DFT results

C16 NiZr2, (101)-oriented surface, 10.2 Å film by PW91 (remark: doubtful: it includes the strain energy of another functional's geometry) -> specific surface energy 1.92 J m-2
hexagonal close-packed Rh, (0001)-oriented surface, 13.2 Å film by PET-OMat-S (machine-learned potential) -> specific surface energy 2.03 J m-2
In3P2Sb in I-4m2, (100) surface, 8.6 Å film by DFT-LDA (remark: doubtful: it includes the strain energy of another functional's geometry) -> specific surface energy 0.63 J m-2
trigonal AlCo2Si2 in No. 164, (0001)-oriented surface, 13.9 Å film by DFT (PBE) -> specific surface energy 1.59 J m-2
Mn2CoNi in P4/mmm, (110) surface, 6.1 Å film by DFT (PBE) (remark: doubtful: it includes the strain energy of another functional's geometry) -> specific surface energy 2.41 J m-2
MnFePdNi in P4mm, (110) surface, 5.7 Å film by DFT (PBEsol) -> specific surface energy 2.04 J m-2
orthorhombic O2Ti in No. 62, (001)-oriented surface, 4.5 Å film by DFT (PBE) (remark: doubtful: it includes the strain energy of another functional's geometry) -> specific surface energy 0.65 J m-2 [observed: O2Ti (rutile, P42/mnm): mean surface energy 2.2 J/m² (surface enthalpy)]
monoclinic Mo2Ta2W in No. 12, (100)-oriented surface, 19.6 Å film by DFT (PBE) -> specific surface energy 2.95 J m-2